Simulation summary

Compound & Space group & Theory & Result \\
\hline
triclinic C$_{14}$H$_{18}$O$_2$ & P$\bar{1}$ & r2SCAN+rVV10 & C 2p electron count per atom (filled states) 2.9; centre of gravity of the occupied C 2p states with respect to the top of the valence band -4.67 eV; H 1s electron count per atom (filled states) 0.7; centre of gravity of the occupied H 1s states with respect to the top of the valence band -5.01 eV; O 2p electron count per atom (filled states) 4.6; centre of gravity of the occupied O 2p states with respect to the top of the valence band -3.43 eV \\
tetragonal Ru$_2$BaSi$_2$ & I4/mmm & r²SCAN & Ba 5p electron count per atom (filled states) 6.0; mean energy of the filled barium 5p states measured from the Fermi level -13.27 eV; Ru 4d electron count per atom (filled states) 7.7; mean energy of the filled ruthenium 4d states measured from the Fermi level -2.38 eV; Si 3p electron count per atom (filled states) 2.8; mean energy of the filled silicon 3p states measured from the Fermi level -3.06 eV \\
trigonal GaMnCrN & P$\bar{3}$m1 & r²SCAN & Ga 4p electron count per atom (filled states) 2.3; mean energy of the filled gallium 4p states measured from the Fermi level -4.03 eV; N 2p electron count per atom (filled states) 4.2; mean energy of the filled nitrogen 2p states measured from the Fermi level -5.86 eV \\
orthorhombic Sn$_4$Ca$_4$Sr$_3$ & Immm & r²SCAN & Sn 5s electron count per atom (filled states) 1.7; centre of gravity of the occupied Sn 5s states with respect to the top of the valence band -6.82 eV; Sn 5p electron count per atom (filled states) 4.3; centre of gravity of the occupied Sn 5p states with respect to the top of the valence band -1.37 eV \\
monoclinic Ag$_3$ClF$_5$ & C2/m & r²SCAN & Ag 4d electron count per atom (filled states) 9.4; mean energy of the filled silver 4d states measured from the Fermi level -2.83 eV; Cl 3p electron count per atom (filled states) 5.4; mean energy of the filled chlorine 3p states measured from the Fermi level -3.19 eV; F 2p electron count per atom (filled states) 5.6; mean energy of the filled fluorine 2p states measured from the Fermi level -3.55 eV \\
monoclinic CaSr$_2$Ba$_3$S$_6$ & C2/m & r2SCAN+rVV10 & Ba 5p electron count per atom (filled states) 6.0; centre of gravity of the occupied Ba 5p states with respect to the top of the valence band -11.60 eV; S 3p electron count per atom (filled states) 5.5; centre of gravity of the occupied S 3p states with respect to the top of the valence band -0.98 eV \\
cubic InMn$_4$Nb & F$\bar{4}$3m & r²SCAN & Nb 4d electron count per atom (filled states) 4.5; mean energy of the filled niobium 4d states measured from the Fermi level -2.21 eV; Mn 3d electron count per atom (filled states) 5.8; mean energy of the filled manganese 3d states measured from the Fermi level -2.49 eV; In 5s electron count per atom (filled states) 1.2; mean energy of the filled indium 5s states measured from the Fermi level -6.98 eV \\
monoclinic Zn$_2$CdTe$_3$ & Cc & r2SCAN+rVV10 & Te 5p electron count per atom (filled states) 5.1; centre of gravity of the occupied Te 5p states with respect to the top of the valence band -2.31 eV \\